formula, functional, remark, energy of the substitutional Zr above the most stable state of Zr there [eV], energy of the pair of substitutional Zr and a vacancy on Ru sites above the most stable state of Zr there [eV]
Zr diffusion along the (11-21)[1-100] symmetric tilt grain boundary in hcp Ru, RPBE, the same calculation in r2SCAN missed its lab check, 0.00, 1.16